{"formula": "monoclinic Sc₃As₂Se", "sg": "C2/c", "xc": "PET-OMat-S (machine-learned potential)", "volume per atom [Å³ per atom]": 20.6}